Q: What does r2SCAN+rVV10 give for one Zr atom adsorbed on a monolayer of h-BN?
A: The shortest distance to an N atom at the transition state of the lowest-barrier hop is 2.45 Å, the hTS of the easiest hop (zero at the clean surface's outermost atom) is 2.45 Å, the Bader charge in the transition state (TS) of the easiest hop is 0.35 e and the size of the adatom's Hirshfeld spin moment at the activated state of the easiest hop is 3.27 Bohr magnetons.